Calculated properties

With PBEsol, we obtain for the neutral selenium vacancy (3-fold site) in a sheet of YHSe₂ (32-site supercell) (remark: doubtful) an IP of 6.04 eV. Calculations on the (010) facet of HgTl₂SnI₄ in C2/m (4.6 Å thin film) with r2SCAN yield an IP of 5.75 eV. Calculations on the (11-20) surface of Mg2Pb3S3Se2 in R3m (6.0 Å film) with r2SCAN yield an IP of 4.72 eV. With r2SCAN, we obtain for the (112̄0) facet of Ba₂CdZnO₂S₂ in P3m1 (6.1 Å thin film) an IP of 4.68 eV. With PBEsol, we obtain for the (110) facet of CaBiO₂Cl in P2₁/m (10.2 Å thin film) an IP of 6.25 eV. With HISS, we obtain for the (11-20) surface of Hg3ZnSe2Te2 in R3m (11.0 Å film) an IP of 5.77 eV. With r2SCAN+D4, we obtain for the (110) facet of LaSO in Cmce (10.7 Å thin film) an IP of 3.81 eV. Calculations on the (010) facet of Cd₄HgSeTe₄ in Imm2 (11.4 Å thin film) with r2SCAN yield an IP of 5.48 eV. Calculations on a 2D sheet of TiS₂ with r2SCAN yield an IP of 6.12 eV. With HISS, we obtain for the (110) facet of RbK₂P in Fm3̄m (14.0 Å thin film) an IP of 2.69 eV. With r2SCAN, we obtain for the (110) facet of zinc-blende BePo (6.2 Å thin film) an IP of 5.13 eV. With HSE06, we obtain for the (010) facet of Sc₂Zr₂O₇ in C2/m (8.9 Å thin film) an IP of 7.89 eV. With r2SCAN, we obtain for a sheet of InGa3Se4 (remark: doubtful) an IP of 6.13 eV. With optB86b-vdW, we obtain for a 2D sheet of Cd₂SnBr₆ in C2/m (2-layer slab) an IP of 6.45 eV. With N12, we obtain for the (001) facet of LiBeN in P2₁/c (11.8 Å thin film) an IP of 4.77 eV. Calculations on the (010) surface of GeO2 in Pna21 (10.8 Å film) with BEEF-vdW yield an IP of 8.22 eV. With N12-SX, we obtain for the (010) facet of AgInTe₂ in Pna2₁ (4.5 Å thin film) an IP of 5.70 eV. With HSE12s, we obtain for the (112̄0) facet of BeZn₂Se₂Te in P3m1 (4.0 Å thin film) an IP of 6.46 eV. Calculations on the (100) facet of RbLiCl₂ in Cmcm (8.2 Å thin film) with PBEsol yield an IP of 6.40 eV. Calculations on the (010) facet of LaVOSe₂ in C2/m (3.9 Å thin film) with HSE06 yield an IP of 5.62 eV. Calculations on a 2D sheet of W₂MoS₄Te₂ in Cm (1 layer thick) with HSE12s (remark: doubtful) yield an IP of 5.12 eV. Calculations on the (110) facet of Ca₂AuBi in Fm3̄m (5.3 Å thin film) with PBEsol yield an IP of 3.24 eV. With HSE06, we obtain for a sheet of PdTeI2 an IP of 6.22 eV. Calculations on the (010) facet of ScIn₃S₆ in P2₁/m (5.7 Å thin film) with HSE06 yield an IP of 6.92 eV. With r2SCAN, we obtain for a 2D sheet of Re₂SSeTe₂ in P1̄ (3-layer slab) an IP of 5.05 eV. Calculations on a 2D sheet of InGaSe₂ in P3m1 (2-layer slab) with rev-vdW-DF2 yield an IP of 5.84 eV. Calculations on the (010) facet of SrCF in C2/m (4.1 Å thin film) with HSE06 yield an IP of 5.74 eV. With HISS, we obtain for a chlorine dopant on a fluorine site in a sheet of ZrP₂O₆F₂ (on 1 of 6 sublattice sites) (remark: doubtful) an IP of 9.74 eV. With r2SCAN, we obtain for the (100) facet of La₂PdO₂ in I4/mmm (3.9 Å thin film) an IP of 3.71 eV. With rev-vdW-DF2, we obtain for the (112̄0) facet of NaRhS₂ in P3̄m1 (10.8 Å thin film) an IP of 4.78 eV. Calculations on the (010) facet of GaAl₄P₄As in Cm (7.8 Å thin film) with WC yield an IP of 5.45 eV. With r2SCAN, we obtain for the (100) facet of MgH₂OCl₂ in Pnma (13.2 Å thin film) an IP of 7.62 eV.